Computed values

in-plane Al diffusion along the coincidence interface between Ir(111) and Si-terminated 3C-SiC(111), 4:3 heterointerface supercell, azimuthal angle 30°, misfit strain of 1.9% and 1.9% accommodated in SiC by DFT (PBEsol) (remark: the same calculation in r2SCAN missed its lab check; an idealized interface) => energy of substitutional Al relative to the lowest-energy Al configuration there 0.00 eV, ΔE(Al_Ir–V_Ir) vs. the lowest-energy Al configuration there 1.45 eV
Al diffusion along the coherent interface of Cu(111) with two sheets of h-BN, 1:1 heterointerface supercell, azimuthal angle 0°, misfit strain of 0.7% and 0.7% accommodated in BN by rev-vdW-DF2 (remark: the same calculation in r2SCAN missed its lab check; an idealized interface) => energy of substitutional Al relative to the lowest-energy Al configuration there 0.00 eV, ΔE(Al_Cu–V_Cu) vs. the lowest-energy Al configuration there 0.87 eV, relative energy of the Al interstitial or interstitialcy, referenced to the most stable Al state there 1.13 eV